Calculated properties

Calculations on Al1 Cl6 In1 (C2) with MACE-MPA-0+D3(BJ) (machine-learned potential) yield a bulk modulus of 18 GPa.

With HISS, we obtain for a thin (11-20)-oriented layer of Cu1 Gd1 O2 (~7 Å thick, indexed on the ordered crystal's axes, outermost Gd replaced by La) an E_vac − E_CBM of 0.91 eV.

With HSE12s, we obtain for the (10-10) surface of Pd5Sn (R32) (6.9 Å film) (remark: doubtful) an electronic density of states near the Fermi level (within about 0.2 eV) of 0.468 states/eV per atom.

With DFT-PBEsol, we obtain for the Cu1 Ge1 Ta1(001) surface (Pnma) (film thickness 14.7 Å) an electronic density of states near the Fermi level (within about 0.2 eV) of 0.421 states/eV per atom.

Calculations on the Ge1 Nb1 Ti1(100) surface (P4/nmm) (film thickness 10.8 Å) with DFT (r2SCAN) yield an average distance from each atom to its closest neighbor of 2.640 Å, a distance between the top and bottom atomic planes of the slab of 9.501 Å and a smallest interatomic separation of 2.577 Å.

With hybrid DFT (HSE06), we obtain for a neutral magnesium interstitial (Mg_{i}) in Al1 Mg7 (I4/mmm) (40-atom supercell, Al-rich conditions) (remark: doubtful: it includes the strain energy of another functional's geometry) a formation energy of 1.75 eV.

With MACE-MPA-0 (machine-learned potential), we obtain for a neutral O vacancy in HfZrO (P3m1) (27-atom cell, from the pure elements) a formation energy of 4.80 eV.

With DFT (r2SCAN), we obtain for SrCuBi (Cmcm) a V/N of 27.7 Å³/atom.